formula, symmetry, case, theory, result, experimental value
Al2Ge, P-3m1, -, HSE06+D3(BJ), volume 18.4 Å³ per atom, -
beta-Si3N4, P63/m, +2.25% shear strain between [0001] and [11-20], N12-SX, calculated band gap 6.08 eV, unstrained Si3N4 (amorphous): band gap 5.0 eV (approximate value)